With AM05, we obtain for InAlS<sub>3</sub> (P6<sub>3</sub>/mmc) (+1% axial strain in the [11-20] direction) a computed smallest direct gap of 1.157 eV. With GGA-PBE, we obtain for BaSrZrNbO<sub>6</sub> (P4mm) (biaxially strained by -1.2% in the (100) plane) a lattice constant c of 8.213 Å, a density of 5.963 g/cm³, a mean distance to the nearest neighbour of 2.209 Å, a shortest distance from Sr to its first shell of neighbours of 2.851 Å, a longest distance from Sr to its first shell of neighbours of 2.927 Å and a strain normal to the (100) plane of 0.723 %. Calculations on CoNiCu2 (P4mm) with MS2 yield a net moment of 0.55 μB per atom. With PBE0, we obtain for Cs2NiF6 (Fm-3m) a computed band gap of 5.14 eV. With SevenNet-l3i5 (machine-learned potential), we obtain for BaPbHf<sub>2</sub>O<sub>6</sub> (P4/mmm) (biaxially strained by -3% in the (001) plane) a volume of 14.0 Å³ per atom. Calculations on omega-Zr with GGA-PBEsol yield a density of states within about 0.2 eV of the Fermi level of 0.989 states/eV per atom and a mean Fermi velocity of 3.327 10⁵ m/s. Calculations on rocksalt VN (Fm-3m) with GGA-PBEsol yield a density of states within about 0.2 eV of the Fermi level of 0.800 states/eV per atom and a mean Fermi velocity of 4.526 10⁵ m/s. Calculations on NbReS<sub>2</sub>Se<sub>2</sub> (P3m1) with PBE+D3(BJ) yield a density of states within about 0.2 eV of the Fermi level of 0.742 states/eV per atom, a spin polarisation near the Fermi level of 7.93 % and a largest spin moment on one atom of 0.184 μB. With GGA-PBEsol, we obtain for BaSrO<sub>2</sub> (R-3m) (biaxially strained by -2.4% in the (11-20) plane) a lattice constant c of 18.07 Å, a density of 5.814 g/cm³, a mean distance to the nearest neighbour of 2.568 Å, a shortest distance from Ba to its first shell of neighbours of 2.667 Å, a longest distance from Ba to its first shell of neighbours of 2.710 Å and a strain normal to the (11-20) plane of 1.932 %. With PW91, we obtain for wurtzite GaP (P6<sub>3</sub>mc) a mean electron mass of 0.18 electron masses. Measurements on GaP (F-43m) find an electron mass of 0.25 m_e (n-type, cyclotron mass, B along [100], pulsed-field cyclotron resonance). Calculations on bismuthinite (Bi<sub>2</sub>S<sub>3</sub>) (Pnma) (biaxially strained by -2.4% in the (001) plane) with HSE yield a computed smallest direct gap of 2.048 eV. Experimentally, Bi2S3 (Pnma) has a smallest direct gap of 1.7 eV (electrodeposited film). Calculations on ZnSiO<sub>3</sub> (C2/m) (-2.25% axial strain in the [010] direction) with GLLB-SC yield a mean electron mass of 0.39 electron masses. With GGA-PBE, we obtain for CdZnTe2 (I-42d) a bulk modulus of 39 GPa. Calculations on Ga<sub>4</sub>Te<sub>2</sub>SeS (P3m1) with PET-MAD-S 1.6+D3(BJ) (machine-learned potential) yield a shear modulus (Hill average) of 19.29 GPa, a Young's modulus (Hill average) of 47.62 GPa, an elastic constant C11 of 86.43 GPa, an elastic constant C12 of 22.60 GPa, an elastic constant C13 of 10.13 GPa and an elastic constant C33 of 36.96 GPa. With GGA-PBE, we obtain for Zn<sub>2</sub>SeTe (P3m1) an elastic constant C13 of 25.60 GPa, an elastic constant C33 of 85.29 GPa, an elastic constant C44 of 15.58 GPa, a Poisson's ratio (Hill average) of 0.316, a longitudinal speed of sound in a polycrystal of 3.733 km/s and a transverse speed of sound in a polycrystal of 1.938 km/s. With DFT-LDA, we obtain for Zn<sub>2</sub>STe (P3m1) (P3m1-type order, 12% pairs of dissimilar atoms) an energy of formation of -0.60 eV per atom. Calculations on ScInAl<sub>2</sub>O<sub>6</sub> (R3) with MACE-MPA-0 (machine-learned potential) yield a shear modulus (Hill average) of 96.73 GPa, a Young's modulus (Hill average) of 243.9 GPa, an elastic constant C11 of 356.3 GPa, an elastic constant C12 of 151.9 GPa, an elastic constant C13 of 86.01 GPa and an elastic constant C33 of 228.2 GPa. With GGA-PBE, we obtain for Pb<sub>2</sub>ZrTiO<sub>6</sub> (Pmm2) (biaxially strained by +1.2% in the (001) plane) an energy relative to the unstrained cell of 1.353 meV/atom and a mean in-plane stress, positive in tension of 1.363 GPa. Calculations on Ba<sub>3</sub>Ti<sub>2</sub>SnO<sub>9</sub> (Amm2) with rigid-ion Morse (force field) (remark: doubtful) yield a volume of 13.2 Å³ per atom. Calculations on hexagonal SbNbAs2Br2 (P-6m2) (on the lattice of SbNbAs2Cl2) with PBE+D3(BJ) yield a density of states within about 0.2 eV of the Fermi level of 0.533 states/eV per atom. With r²SCAN, we obtain for demicheleite-(Cl) (BiSCl) (Pnma) (+1% biaxial strain in the (001) plane, other dimensions held) a computed smallest direct gap of 2.232 eV. Experiment gives unstrained BiSCl (SbSI type, Pnma) a band gap of 1.89 eV. Calculations on La<sub>3</sub>Pt<sub>2</sub> (R-3) with DFT-LDA yield a density of states within about 0.4 eV of the Fermi level of 0.993 states/eV per atom. With rVV10, we obtain for MnFe2Sn (P4/mmm) (on the lattice of MnFe2Al) a computed band gap of 0.00 eV. Calculations on WMn (Cmmm) with GGA-PBE yield an energy of formation of 0.12 eV per atom.